DFT results

r2SCAN+D4 run on SbPSeS2 in P21/c finished: density = 3.84 g cm⁻³, energy relative to the most stable decomposition products = 55 meV atom⁻¹